CoNi3 in P6_3/mmc; DFT (PBEsol); net spin moment: 0.92 μ_B/atom [experiment: CoNi3 (Fm-3m): saturation moment per atom = 0.9 μB (extrapolated to 0 K and infinite field, magnetic induction)]
CoFe in Imma, (001) surface, 15.9 Å film; DFT (LDA); net spin moment: 2.16 μ_B/atom